Computed values

With mBEEF, we obtain for a Ni dopant on a Ge site in A15 Nb3Ge (1 in every 8 substituted) a density of states within about 0.4 eV of the Fermi level of 1.044 states/eV per atom.
With mBEEF, we obtain for a Zr dopant on an Al site (6-fold site) in δ-Ni2Al3 (P-3m1, No. 164) (1 in every 18 substituted) a substitution energy of 1.46 eV.
With HSE06, we obtain for a Cu dopant on a Hg site in Hg2RbF5 (Immm, No. 71) (1 in every 10 substituted) a calculated widest gap near the Fermi level of 3.274 eV, a calculated gap between filled and empty levels of 3.274 eV, a net spin moment of the cell of 1 μB and a largest spin moment on one atom of 0.817 μB.
Calculations on a CoY2Si2(0 1 0) slab (C2/m, No. 12) (4.1 Å thick layer) with HSE12 yield a density of states within about 0.2 eV of the Fermi level of 0.321 states/eV per atom, a spin polarisation near the Fermi level of -13.44 % and a largest spin moment on one atom of 1.865 μB.
With r2SCAN+D3(BJ), we obtain for a sheet of TiTe5 (Cmcm) (1 layer) a mean distance to the nearest neighbour of 2.827 Å, a height between the outermost atoms of 5.035 Å, a lattice constant a of 3.891 Å and a lattice constant b of 13.71 Å.
Calculations on a Ni5Pd(10-10) slab (P-62m, No. 189) (15.1 Å thick layer) with v2-sregTM yield a net moment of 0.64 μB/atom.
Calculations on TiHf2Zr3GeSi2 (Amm2, No. 38) with PET-MAD-S 1.6 (machine-learned potential) yield a volume of 19.0 Å³/atom.
With r²SCAN, we obtain for an In6Ni4La(0 0 1) slab (I-42m, No. 121) (14.2 Å thick layer) a mean distance to the nearest neighbour of 2.600 Å, a distance between the film's outermost nuclei of 13.39 Å and a shortest distance between two atoms of 2.485 Å.
With r²SCAN, we obtain for a Ti dopant on a Ga site (site 1 of 3) in AlGa7As8 (Fmm2, No. 42) (1 in every 21 substituted) a net spin moment of the cell of 1 μB and a largest spin moment on one atom of 0.827 μB.
Calculations on RbCuMnTeS (C2221) with PET-OMat-S (machine-learned potential) (remark: not the ground state) yield an energy of formation of -0.59 eV/atom.
With PET-MAD-S 1.6 (machine-learned potential), we obtain for an In dopant on a Ge site (next to 1 Ge, 4 Si, 1 V and 4 W) in W2VGe3Si3 (I4mm, No. 107) (1 in every 12 substituted) a substitution energy of 1.50 eV.
With LDA, we obtain for Sb substituting for S (site 2 of 3) in Cu2MnSiS4 (Pmn21) (1 in 16) a net spin moment of the cell of 19 μB and a largest spin moment on one atom of 4.575 μB.